Calculated properties

Q: What does r²SCAN give for $\mathrm{N_{C}}$ in Ti$_2$TlC MAX phase (1 of 8 replaced)?
A: The energy of substitution is -1.8 eV.

Task: estimate the HSE06 result for $\mathrm{Mn_{Zn}}$ in chalcopyrite ZnSiAs$_2$ (1 of 10 replaced).
Answer: energy of substitution 0.1 eV

Q: What does LDA give for Cl substituting for P in wurtzite BP [P63mc] (1 in 36) (remark: doubtful: it includes the strain energy of another functional's geometry)?
A: The energy of substitution is 4.4 eV.

Task: estimate the OFR2 result for $\mathrm{As_{Al}}$ in rock-salt AlN (1 of 27 replaced).
Answer: energy of substitution 6.5 eV

Q: What does HSE06 give for $\mathrm{P_{O}}$ (site 1 of 3) in Ba$_2$Hf$_3$O$_8$ [C2/m] (1 of 16 replaced)?
A: The energy of substitution is 6.5 eV.

Q: What does PBEsol give for Ag substituting for Cu in Ti6RhCu [Fmmm] (1 in 4)?
A: The energy of substitution is 0.4 eV.

Q: What does SevenNet-0 (machine-learned potential) give for $\mathrm{Na_{Y}}$ in YB$_6$ [Pm$\bar{3}$m] (1 of 8 replaced)?
A: The energy of substitution is 1.1 eV.

Q: What does PBEsol give for $\mathrm{Ni_{Co}}$ in CoWP$_2$ [P6$_3$/mmc] (1 of 8 replaced)?
A: The energy of substitution is 0.2 eV.

Task: estimate the BEEF-vdW result for $\mathrm{I_{Te}}$ (5-fold site) in La$_4$Te$_7$ [Cmm2] (1 of 21 replaced) (remark: doubtful: it includes the strain energy of another functional's geometry).
Answer: energy of substitution 0.0 eV

Q: What does r²SCAN give for $\mathrm{Ca_{La}}$ in LaVNiP$_2$ [I$\bar{4}$m2] (1 of 5 replaced)?
A: The energy of substitution is 0.8 eV.

Task: estimate the r²SCAN+SOC result for Pt substituting for Au (site 1 of 2) in Pd12Au3Sb [P4/mmm] (1 in 6) (remark: doubtful: it includes the strain energy of another functional's geometry).
Answer: energy of substitution 0.2 eV

Task: estimate the vdW-DF2 result for $\mathrm{Li_{Si}}$ in Hf$_3$Si$_2$ [P4/mbm] (1 of 12 replaced).
Answer: energy of substitution 2.1 eV

Q: What does PET-OMat-S (machine-learned potential) give for $\mathrm{Cr_{B}}$ (7-fold site) in alpha-B (1 of 48 replaced)?
A: The energy of substitution is 2.3 eV.

Q: What does HSE06 give for $\mathrm{Ir_{Si}}$ (site 5 of 5) in SiC [P3m1] (1 of 20 replaced) (remark: doubtful: it includes the strain energy of another functional's geometry)?
A: The energy of substitution is 4.7 eV.

Q: What does r²SCAN+SOC give for $\mathrm{Cd_{Ga}}$ in Y$_2$Zn$_4$GaAl$_3$ [P$\bar{4}$m2] (1 of 4 replaced) (remark: doubtful: it includes the strain energy of another functional's geometry)?
A: The energy of substitution is 0.5 eV.

Task: estimate the HSE06 result for $\mathrm{Ag_{Au}}$ (next to 8 Au and 4 Nb) in NbAu$_3$ [P4/mmm] (1 of 24 replaced).
Answer: energy of substitution 0.4 eV